Task: estimate the HSE result for V_O+S near the SiO$_{2}$/4H-SiC polar-face interfaces (0.7 Å into the amorphous SiO2 from interface 2, the C face, (000-1), of 4H-SiC against SiO2) (remark: one site in one model; this method missed its lab check).
Answer: isotropic 33S hyperfine splitting constant of the atom bearing the most spin density, in the +1 charge state 24.3 MHz

Q: What does HSE06+D3(BJ) give for S_O near the a-HfO$_{2}$/monolayer WS$_{2}$ interface (3.0 Å into the amorphous HfO2 from interface 1, at a site bonded to 3 Hf) (remark: one site in one model; this method missed its lab check)?
A: The isotropic 33S hyperfine splitting constant of the atom bearing the most spin density, in the +1 charge state is 71.8 MHz.